1. Bi2FeAlO6 (R3), transition: Néel: r²SCAN linear response Weiss temperature from linear-response exchange parameters -86 K
2. TlVCl3 (P6_3/mmc, #194), transition: Néel: r²SCAN linear response Weiss temperature from linear-response exchange parameters -428 K
3. BaFe2O4 (I-4, #82), transition: Curie: r²SCAN linear response Weiss temperature from linear-response exchange parameters -1451 K, magnon bandwidth from linear-response theory 177 meV
4. FeCo2Be (Fm-3m, #225), transition: Curie: PBE linear response Weiss temperature from linear-response exchange parameters 1008 K, magnon bandwidth from linear-response theory 954 meV
5. BaSrMn4P4 (P4/mmm), transition: Néel: PBE+U linear response Weiss temperature from linear-response exchange parameters -2220 K, magnon bandwidth from linear-response theory 106 meV, magnon velocity from linear response 32.6 km/s
6. CaCr3O4 (Pm-3n, #223), transition: Néel: r²SCAN linear response Weiss temperature from linear-response exchange parameters -692 K, magnon bandwidth from linear-response theory 140 meV, magnon velocity from linear response 37.3 km/s
7. LiFeAs (Pnma, #62), transition: Néel: PBE linear response Weiss temperature from linear-response exchange parameters -372 K
8. FePS4 (C2/m, #12): r²SCAN linear response Weiss temperature from linear-response exchange parameters -544 K
9. MnCrS2 (C2/m, #12), transition: Néel: r²SCAN linear response Weiss temperature from linear-response exchange parameters -789 K
10. K2OsTaO6 (P4/mmm), transition: Néel: r²SCAN linear response Weiss temperature from linear-response exchange parameters -912 K, magnon bandwidth from linear-response theory 307 meV, magnon velocity from linear response 150.6 km/s
11. Cs2CrI3Br (Fmm2), transition: Néel: r²SCAN linear response Weiss temperature from linear-response exchange parameters -2 K
12. Na2RuTaO6 (P2_1/c, #14), transition: Néel: r²SCAN linear response Weiss temperature from linear-response exchange parameters -715 K